Computed values

As2BaHf in R-3m, (11-20) slab, film 10.0 angstroms in thickness by r²SCAN+SOC → work function 3.3 eV
Au2Ba8P in C2/m, (100) slab, film 6.6 angstroms in thickness by HSE06 → work function 2.5 eV